When Zn2BeTe3 [P3m1, No. 156] is calculated with DFT-PBEsol, the E_f is -0.4 eV/atom.

When NiPt2CoSi2 [R3m, No. 160] ((0001) biaxial strain, ε = +1.5%) is calculated with hybrid DFT (HSE06), the average volume per atom is 14 A^3/atom.

When HgAgNaGeSSe3 [P1, No. 1] ((010) biaxial strain, ε = +2%) is calculated with hybrid DFT (HSE06), the average volume per atom is 27 A^3/atom.

We ran DFT-PBEsol on InAl3P2As2 [P-4m2] (+2% uniaxial strain along [110]) and found that its lowest zone-center optical phonon frequency (negative if imaginary) is 56.41 cm⁻¹, its directionally averaged lattice thermal conductivity κL at room temperature is 16.26 W m⁻¹ K⁻¹, its κL perpendicular to c at room temperature is 19.58 W m⁻¹ K⁻¹, its phonon thermal conductivity along the c-axis at room temperature is 9.617 W m⁻¹ K⁻¹ and its isotopically pure lattice thermal conductivity κ_pure at room temperature, averaged over x, y and z is 16.27 W m⁻¹ K⁻¹.

We ran DFT-PBEsol on scheelite NbLuO4 ((001) biaxial strain, ε = -0.5%) (remark: without LO-TO splitting) and found that its highest phonon wavenumber at q = 0 (without LO–TO splitting) is 786 cm⁻¹.

When HgCs2Rb2P2 [R-3m, No. 166] is calculated with DFT-PBEsol, the theoretical bandgap energy is 0.8 eV.

When Hf5S [C2/m, No. 12] is calculated with DFT-PBEsol, the lowest zone-center optical phonon frequency (negative if imaginary) is -139.6 cm⁻¹.

When B5N4As [I-4, No. 82] is calculated with DFT-PBEsol, the bulk elastic modulus is 292 GPa.

When PbCsBr3 [Cmcm, No. 63] (+3.6% biaxial (010) strain at constant perpendicular cell length) is calculated with DFT (r2SCAN) (remark: without LO-TO splitting), the highest phonon wavenumber at q = 0 (without LO–TO splitting) is 125 cm⁻¹.

When Cr2VS6 [P-31m, No. 162] is calculated with hybrid DFT (HSE06), the DOS within ~0.4 eV of EF is 0.268 states/eV per atom, the spin polarization near the Fermi level is 55.63 % and the largest single-site spin moment (m_max) is 2.835 Bohr magnetons.

When YNa2SbTe4 [P2/m, No. 10] is calculated with DFT (r2SCAN), the mean bond length between the Y site and its 6 nearest neighbours is 3.096 Å.

We ran hybrid DFT (HSE06) on MnBaSO [P21/m, No. 11] ((010) biaxial strain, ε = +2%) and found that its maximum first-shell Mn–neighbour separation r_max is 1.986 Å and its out-of-plane strain ε⊥ for the (010) orientation is -0.660 %.

We ran hybrid DFT (HSE06) on Ni2CuPt3Nb6 [C2/m, No. 12] and found that its DOS within ~0.4 eV of EF is 0.497 states/eV per atom and its maximum zone-centre phonon frequency ω_max of the modelled cell is 274.0 cm⁻¹.

When ZrAl3 [P4/mmm, No. 123] is calculated with DFT (r2SCAN), the DOS within ~0.2 eV of EF is 0.688 states/eV per atom and the mean Fermi speed is 4.509 10⁵ m/s.

When TaNbZn2 [P4/mmm] is calculated with DFT-PBEsol, the ρ0λ along c is 23.96 10⁻¹⁶ Ω m².

When PtCa2O4 [Imma, No. 74] is calculated with r2SCAN+rVV10, the E_f is -2.2 eV/atom.